{"compound": "freestanding (110)-oriented tetragonal ZrO₂ (P42/nmc) thin film with a thickness of 8 cation layers", "system": "(a, b, c) = (3.6, 3.6, 5.2) Å for indexing, 2:1 F-for-O exchange on both faces, 2 O replaced per face per 26 Å² cell", "method": "r2SCAN on r2SCAN+rVV10 geometries", "remark": "not checked against measurements; the bare film is only metastable; it may have no barrier to the lower form; only metastable", "energy change from the bare film (per O replaced by 2 F, taking up HF and giving off H2O, negative if favorable) [eV]": -2.684}
{"compound": "freestanding (001)-oriented tetragonal Hf₀.₅Zr₀.₅O₂ (P42/nmc) thin film with a thickness of 4 cation layers", "system": "Miller indices referred to a 3.6 × 3.6 × 5.2 Å cell, alternating Hf and Zr planes, 2 H₂O adsorbed per 26 Å² cell on each surface", "method": "LDA on r2SCAN+rVV10 geometries", "remark": "the same calculation in r2SCAN+rVV10 missed its lab check; the bare film is only metastable; it may have no barrier to the lower form; only metastable", "energy change from the bare film (per H2O taken up, negative if favorable) [eV]": -1.774}
{"compound": "freestanding (112)-oriented tetragonal HfO₂ (P42/nmc) thin film with a thickness of 8 cation layers", "system": "Miller indices referred to a 3.6 × 3.6 × 5.2 Å cell, 1 HCl adsorbed per 36 Å² surface cell on each side", "method": "PBEsol on r2SCAN+rVV10 geometries", "remark": "not checked against measurements; the bare film is only metastable; it may have no barrier to the lower form; only metastable", "energy change from the bare film (per HCl taken up, negative if favorable) [eV]": -2.647}